Computed values

When the Re_Ge defect in ordered GeSe₀.₂₅S₀.₇₅ (P1̄) (an ordered alloy, on the 2i site with 2 S + 1 Se neighbours at a mean 2.48 Å) is calculated with G0W0 from r²SCAN + r²SCAN+rVV10 relaxation energies (remark: spin-orbit coupling matters here, and is left out; less sure for a partly filled d or f shell; not converged with the cell's size; not checked against measurements), the acceptor level (-1/0) above E_v is 0.69 eV.

We ran rev-vdW-DF2 on the surface reaction of Cu(1-dimethylamino-2-propoxide)2*, Cu(dmap)2* → Cu(CH₃N(CH₃)CH₂C(CH₃)O)(dmap)* + H*, on Al-terminated θ-CuAl₂(001) with 2.7 C₂H₅ per nm² already adsorbed (1.83 nm² cell, dmap: 1-dimethylamino-2-propoxide) (remark: this method missed its lab check on clean surfaces' barriers; the clean surface was searched harder than the layer; further bonds break past the saddle) and found that its transition-state destabilization relative to the clean surface, both energies referenced to the gas (positive = less stable) is 0.14 eV.

When the Cu_Pd defect in palladium silicide (Pd₂Si) (P6̄2m) (the lowest of the inequivalent sites, rich limits set by the pure elements or spontaneous vacancies, ignoring other compounds) is calculated with optB86b-vdW on r²SCAN geometries (remark: not checked against measurements), the heat of solution of bulk copper at the Pd-rich limit is 0.87 eV and the heat of solution of bulk copper at the Si-rich limit is -0.14 eV.

We ran rev-vdW-DF2//r²SCAN+rVV10 on the reaction N-WCl4* + NH3 + NH3 → N-WCl3(NH2)* + NH3·HCl (co-reactant's ligand exchange; following N-H* + WCl5 → N-WCl4* + HCl; the grafted W is bonded to one N of the surface; one surface proton has also moved) on β-Si₃N₄(0001) surface with 6.0 NH₂/nm² and 6.0 NH/nm² (1.50 nm² cell) (remark: not checked against measurements) and found that its pre-reaction co-adsorption energy of both molecules, negative for binding is -1.24 eV and its product-complex energy relative to the separated reactants (products adsorbed, not yet desorbed) is -0.60 eV.

We ran r²SCAN+rVV10 on a Zn atom (in C2H5Zn; bonded to C, and to 3 Ta of the surface) of reacted ZnEt2 (split into C2H5Zn (on Ta) and C2H5 (on Ta)) on clean Ta(110) surface (coverage 0.81 per nm²) (remark: other products may be lower) and found that its internuclear distance of the zinc-carbon bond is 1.96 angstrom, its shortest Zn–Ta bond length to the surface is 2.81 angstrom, its maximum Zn–Ta bond distance to the substrate is 2.88 angstrom and its height relative to the topmost heavy atom of the surface before adsorption is 2.2 angstrom.

When Hᵢ–Y_Hf in hafnon (hafnium orthosilicate) (charge +1, spin 1/2, about C1 symmetry, nucleus: O with 1 Si at 1.60 Å, 1 Hf at 2.17 Å and 1 Y at 2.33 Å, 2.55 Å from the atom with the most spin) is calculated with r²SCAN on HSE06 geometries, the eQV_zz/h at the ¹⁷O nucleus is -3.09 MHz and the spin density integrated over the atom's Voronoi cell is 0.052 electrons.

When zinc(II) oxide (ZnO) (P6₃mc) (wurtzite structure, in biaxial tension in (11-20), equal strains in the plane, free along its normal) is calculated with r²SCAN, the relative volume change at 0.8% biaxial strain is 0.7 %, the relative volume change at 2% biaxial strain is 1.8 %, the relative volume change at 4% biaxial strain is 3.8 %, the relative volume change at 6% biaxial strain is 6.1 %, the relative volume change at 8% biaxial strain is 8.7 % and the relative volume change at 10% biaxial strain is 11.7 %.

When a single Ir adatom at an A step (with a square microfacet) of Pt(111) is calculated with transition-state theory on RPBE with PBEsol's prefactor (remark: the same calculation in r2SCAN+rVV10 missed its lab check on barriers; functionals disagree on its spin), the single-path rate of adatom descent at the step via the hopping mechanism at 25 °C is 1900 s⁻¹, the single-path rate of adatom descent at the step via the hopping mechanism at 100 °C is 130000 s⁻¹, the single-path rate of adatom descent at the step via the hopping mechanism at 250 °C is 1.5e+07 s⁻¹ and the single-path rate of adatom descent at the step via the hopping mechanism at 400 °C is 2.2e+08 s⁻¹.

When a vacancy of Ti in anatase TiO2 (I41/amd) (net spin 2 μB at charge 0 and 1 μB at charge -1, in a metastable form at charge -1) is calculated with r²SCAN (remark: one charge is never the lowest (negative U); such values missed their lab check), the reorganisation energy λ for q = 0, starting at the q = -1 equilibrium geometry is 1.21 eV, the Huang–Rhys S of the final charge state 0 after a vertical transition at the geometry of charge state -1 is 41, the 1D effective phonon energy ħΩ, charge 0, 0/-1 CCD is 25 meV and the 1D effective phonon energy ħΩ, charge -1, 0/-1 CCD is 34 meV.

We ran RPBE on r²SCAN geometries on substitutional Pd on the Ti site in amorphous Ti₃₈B₂₅N₃₇ (mean over sites) (remark: not checked against measurements; a learned potential made the glass; some hops differ from the host atom's; sites were chosen for an easy hop of the host's atom) and found that its energy gained on bringing a Ti vacancy from far away to a neighbouring site is -0.15 eV and its difference in vacancy-mediated diffusion activation energy from Ti self-diffusion, taken as barrier difference less vacancy binding energy is -0.16 eV.

We ran r²SCAN on diffusion of interstitial B in tungsten carbide (WC) (P6̄m2) (on the way B takes a site of C and pushes that atom out) (remark: not checked against measurements; a lower path may have been missed) and found that its migration energy E_m within the (001) plane excluding ZPE is 4.54 eV and its energy barrier to diffusion parallel to the (001) plane including zero-point vibrational energy is 4.50 eV.

We ran HSE06 on r²SCAN+rVV10 geometries on polar o-phase ZrO₂ (Pca2_1) doped with Mg on 3.12% of cation sites, with 1.56% of the O sites vacant for charge compensation and a further 3.12% vacant uncompensated (stress-free, one quasi-random Zr31MgO61 cell, uniform polarization reversal through the tetragonal structure) (remark: not checked against measurements) and found that its polarization switching barrier is 40.3 meV per formula unit.

When the reaction CH3OH* → CH2OH* + H* on Ru(0001) precovered with 9.8 CO per nm² (1.02 nm² cell) is calculated with rev-vdW-DF2, the carbon-hydrogen distance in the activated complex (bond being broken) is 1.53 angstrom, the absolute value of the transition-state imaginary frequency, frozen slab is 879 1/cm, the q_ads(TS), net Bader charge is 0.04 e and the ZPE correction to the forward barrier is -0.17 eV.

When the reaction I* + H* → HI(g) (recombinative desorption) at two top atoms that face each other across a trough (Si-I and Ge-H) on otherwise hydrogen-covered silicon (110) surface (1.25 nm² cell) is calculated with RPBE//r²SCAN+rVV10 (remark: not checked against measurements), the reaction energy with products at infinite separation is 2.24 eV.

We ran PBEsol on the band of the Si-O stretch of O bonded to Hf and Si (mixed with the Si-O stretch of OH bonded to Si; one mode per cell) at the reacting site before the step O-H* + O-Hf(C5H5)(NMe2)2* → (O)2Hf(C5H5)(NMe2)* + HNMe2 (earlier: HfCp(NMe2)3 binds at O-H and loses NMe2 as HNMe2) on amorphous SiO₂ with 4.1 OH/nm² (1.5 nm² cell) (remark: not checked against measurements; one small patch, and a learned potential made the glass; rough, from few k-points) and found that its per-cell infrared absorption intensity summed over x and y in the surface plane is 280 km/mol.

We ran RPBE//rev-vdW-DF2 on AlCl₃* → AlCl₂* + Cl* on Al₃Ta(110), Al-terminated, 8.6 CH₃O nm⁻² precoverage (1.4 nm² cell) (remark: the saddle has no imaginary mode on a rigid slab; the surface itself rearranges; counts from the reactant's rearranged layer; the top may be too high, as its layer is in a higher form than the reactant's; it binds differently on the clean surface) and found that its transition-state destabilization relative to the clean surface, both energies referenced to the gas (positive = less stable) is 4.52 eV.

We ran r²SCAN+rVV10 on a perovskite CaTiO₃ supercell of 8 formula units with 1 Ca replaced by Bi and another 1 by Na (lowest arrangement found, stress-free, space group Pm, pseudocubic axes a ≤ b ≤ c) (remark: this method missed its lab check; the perovskite cell's tilts and polarity may come from its cation order; the cell is polar, so this may be a frozen ferroelectric's response) and found that its soft-mode frequency along the a axis is 59 1/cm, its soft-mode frequency (E ∥ b) is 67 1/cm, its soft phonon frequency for polarization along c is 67 1/cm, its soft-mode fraction of the ionic dielectric tensor component ε_ion,aa is 0.30, its Δε_soft/ε_ion along b is 0.28 and its soft-mode dielectric strength normalised to the sum over all polar phonons (E ∥ c) is 0.20.

We ran PBEsol on r²SCAN geometries on Ca migration by the vacancy mechanism in Ni2Al3 (P-3m1) (on Al's site, paired with a vacancy of Al, rich limits set by the pure elements or spontaneous vacancies, ignoring other compounds) (remark: the same calculation in r2SCAN missed its lab check; diffusion in real samples may be far faster) and found that its activation energy for diffusion including vacancy formation in the nickel-rich limit is 2.57 eV and its activation energy for diffusion including vacancy formation in the aluminum-rich limit is 3.60 eV.

We ran r²SCAN-D4/SMD//B3LYP-D4 on the aqueous cleavage of the Si-N bond of SiCl(OH)2-NHSiH3 (a cluster model of nitride with leftover Cl) by F⁻ (3 further explicit waters, etchant at 1 mol/L, associative path) (remark: this method missed its lab check; ωB97M-V's Si-N barriers are far below those from measured etch rates) and found that its Δ‡G at 25 °C (greatest increase from the reactants or any preceding local minimum) is 62.8 kJ/mol and its common logarithm of the transition-state theory (TST) rate per bond per second in 1 molar etchant at 25 °C is 1.8.

We ran HSE06 on r²SCAN geometries on a Zn atom (bonded to 5 O; 3.39 Å from the defect) at interstitial H (charge -1; as H on metal; nearest metals Zn at 1.6 Å, Zn at 1.8 Å, Zn at 3.0 Å, Zn at 3.0 Å and Zn at 3.2 Å) in amorphous oxide of Ga and Zn in the atomic ratio 1:5 (remark: such values missed their lab check; a learned potential made the glass; usually not the lowest form at this charge) and found that its ⁶⁷Zn quadrupole coupling constant (C_Q) is 18.2 MHz.

We ran HSE06 on a Ga-site vacancy with H added, near the interface of Al2O3 on GaN(0001) (3.4 Å from the Al2O3/Ga-face GaN(0001) interface (interface 1), on the GaN side) (remark: one site in one model; the defect moves or rebonds away from this site; includes a wider rearrangement of the stack; not checked against measurements) and found that its E_B for H relative to H_i 5.1 Å into GaN (E_F at GaN VBM, E_B > 0 bound) is 1.46 eV and its binding energy of H (positive for bound) referenced to the H interstitial 5.1 Å deep in GaN, E_F at midgap of GaN is 2.52 eV.

We ran HSE06 on Mg on Zr's site next to Ti on Zr's site in monoclinic ZrO2 (P21/c) (charge -1, spin 1/2, about C1 symmetry, nucleus: O with 1 Mg at 2.17 Å and 2 Zr at 2.21 to 2.26 Å, with the most spin) (remark: this charge is never the stable one) and found that its atomic p spin population ρ_p (PAW sphere) is 0.685 electrons.

When H_i near the Al₂SiO₅/GaN(0001) interface (2.8 Å into the amorphous Al2SiO5 from interface 2, the N face, (000-1), of GaN against Al2SiO5, bonded to 1 O at charge +1, bonded to 1 Al at charge -1) is calculated with TASK (remark: one site in one model; a metastable level in HSE06; the same calculation in HSE06 missed its lab check), the 0/-1 trap level above the GaN valence band edge is 0.90 eV.

When an O atom (bonded to 3 In and 1 Ga; 2.70 Å from the defect) at an O vacancy with one H 2.3 Å away (charge -1; as H on metal; the missing O was bonded to 4 In; the metals nearest to the vacant site are Ga at 1.6 Å, In at 2.2 Å, In at 2.3 Å, In at 2.6 Å and In at 3.7 Å) in amorphous In-Ga oxide (In:Ga = 3:1) is calculated with HSE06 on r²SCAN geometries (remark: such values missed their lab check; a learned potential made the glass; it may ionize in a larger cell; metals trap two of the electrons, and in HSE06 such forms are almost never as stable as charge +1), the ¹⁷O quadrupole coupling constant (C_Q) is 3.69 MHz.

When Va_O–C_O in zircon-type ZrSiO₄ (in the lowest form on its migration path) is calculated with HSE06 (remark: not checked against measurements), the relaxation volume in charge state -2 with the Fermi level at the valence band maximum is 5.8 Å^3 and the V_rel (q = -2, E_F = CBM) is -3.0 Å^3.

We ran LDA on NaCl-type SrO with 1 Mg substituted for Sr per 16 formula units (stress-free, space group R3m, pseudocubic axes a ≤ b ≤ c) (remark: not checked against measurements; includes local shifts around the defects) and found that its mean polar off-centring of strontium along the a axis is 0.024 angstrom, its average b-axis polar displacement of strontium atoms is 0.024 angstrom, its mean polar displacement Δ_Sr along c is 0.024 angstrom and its ionic dipole moment per unit volume from formal charges is 6.3 μC/cm2.

When Ir(MeCp)(cod) adsorbed on Ir(111) precovered with 3.7 N per nm² (1.61 nm² cell, cod: 1,5-cyclooctadiene) is calculated with r²SCAN+rVV10//rev-vdW-DF2 (remark: the same calculation in rev-vdW-DF2 missed its lab check on clean surfaces), the binding energy to the surface (negative if bound) is -1.63 eV and the change in adsorption energy relative to the clean surface (positive = weaker binding) is 0.01 eV.

We ran r²SCAN on HSE06 geometries on Li_Zn–Li_Zn in IGZO (InGaZnO₄) (P2/m) (Ga and Zn ordered in rows, charge -1, spin 1/2, about Cs symmetry, nucleus: Li with 4 O at 1.95 to 2.01 Å, part of the defect, 2.01 Å from the atom with the most spin, mean of 2 alike) and found that its ⁷Li Fermi contact coupling A_iso is -2.84 MHz, its lithium-7 axial hyperfine parameter (A∥ − a_iso)/2 is 2.46 MHz, its C_Q(⁷Li) is -0.08 MHz and its spin density integrated over the atom's Voronoi cell is -0.005 electrons.

When cation-codoped polar orthorhombic Hf₀.₅Zr₀.₅O₂ containing Sc (6.25% of cation sites) and P (6.25% of cation sites) (stress-free, one quasi-random Hf14Zr14Sc2P2O64 cell, single domain, axis 1 the long one and 3 along the polarization as counted from fluorite) is calculated with r²SCAN+rVV10 (remark: not checked against measurements; linear only in small strains), the piezoelectric stress coefficient e31 is -0.87 C m⁻², the piezoelectric stress coefficient e32 is -1.40 C m⁻², the piezoelectric stress coefficient e15 is 0.31 C m⁻² and the piezoelectric stress coefficient e24 is 0.84 C m⁻².

When Nᵢ–As_N in gallium(III) nitride (GaN) (net spin 1 μB at charge 0 and 0 μB at charge -1) is calculated with HISS (remark: the pair isn't bound at some charges; such values missed their lab check), the vertical emission energy for radiative capture of an electron by the defect in charge state 0 is 0.28 eV, the vertical photoionization energy for electron emission from charge state -1 is 1.50 eV, the E_em^vert (h⁺ capture, initial q = -1) is 2.56 eV and the vertical excitation energy from the VBM to the defect level, initial charge state 0 is 3.77 eV.

We ran vdW-DF2 on EtOH adsorbed on TiN(111), with a full layer of F in the places of the next N (coverage 1.08 per nm², intact) (remark: not checked against measurements; an idealized termination) and found that its ΔE_ads (negative means binding) is -0.27 eV.

We ran B2GP-PLYP-D3(BJ)//ωB97X-D3(BJ) on the gas-phase dissociative ionization e⁻ + NbF5(SMe2) → NbF5 + Me2S⁺ + 2 e⁻ (remark: not checked against measurements) and found that its thermochemical threshold E_th(0 K) is 9.50 eV.